Simulation summary

a mean-field microkinetic model on RPBE//rev-vdW-DF2 (worse than guessing on published processes) run on thermal Cu ALD on Cu(111) using Cu(P(CH3)3)(acac) followed by Si2H6, doses: 10 Pa for 2 s then 100 Pa for 10 s, with 5 s purges, acac: acetylacetonate (remark: this model missed its lab check; the model has no sink for the precursor's carbon, so any that stays limits growth; no growth of Cu, with solid Si favoured; that may be false, as this functional puts deposition too far uphill) finished: net GPC (Cu, 300 °C) = 0.00 atoms/nm², net GPC (Cu, 400 °C) = 0.00 atoms/nm²